Task: estimate the r2SCAN+U result for Fe3O2(O2)3 [R-3m].
Answer: energy gain ΔE of the lowest spin order identified, collinear or noncollinear, vs. the candidate's own order 5.6 meV per magnetic atom, non-collinear energy gain ΔE at fixed cell and atomic positions 12.5 meV per magnetic atom, angle between the closest noncollinear magnetic moments 119 °, E(lowest collinear) − E(noncollinear) 5.6 meV per magnetic atom, energy lowering from the most stable planar or collinear to a non-coplanar spin structure 0.0 meV per magnetic atom and stabilization energy of the lowest collinear or noncollinear state relative to the ferromagnet 174 meV per magnetic atom